Computed values

## Ba3TaSe6 in C2/m
TM results
remark: doubtful: it includes the strain energy of another functional's geometry
formation energy from the elements: -1.40 eV/atom

## Sc5Sb4Se in I4/m
SOGGA results
remark: doubtful: it includes the strain energy of another functional's geometry
formation energy from the elements: -1.09 eV/atom